Simulation summary

Formula & System & Method & Remark & IR intensity per cell from the dynamic dipole normal to the surface [km/mol] \\
\hline
alpha-cristobalite SiO$_{2}$ (101) surface carrying 4.9 × 10¹⁴ single silanols/cm² & band of the torsion of OH bonded to Si (one mode per cell) at the reacting site after the step O-SiMe3* + ZrCl4 → O-ZrCl3* + SiMe3Cl (earlier: SiMe3(NMe2) binds at O-H and loses NMe2 as HNMe2), in-plane cell area of 1.6 nm² & PBEsol & not checked against measurements; the product may have lower forms & 3.8 \\